Computed values

[a learned potential, harmonic, on a structure that the potential relaxed and DFT didn't] scheelite-type LaAsO4: lowest optical phonon at Γ (negative if imaginary) by a learned potential = 117 cm⁻¹, highest phonon at Γ without the LO shift by a learned potential = 852 cm⁻¹, lowest phonon among the waves that double the cell (negative if imaginary) by a learned potential = 79 cm⁻¹, most imaginary phonon (negative, or 0 if there is none) by a learned potential = 0 cm⁻¹, top of the phonon spectrum by a learned potential = 901 cm⁻¹, mean phonon frequency by a learned potential = 389 cm⁻¹